Calculated properties

MgMnScO₄ (Cm) / r²SCAN+U (remark: the magnetic order is undecided) / total magnetic moment per atom: 0.19 μB/atom
Fe₈Ti₃O₁₆ (P1̄) / r²SCAN+U / total magnetic moment per atom: 0.59 μB/atom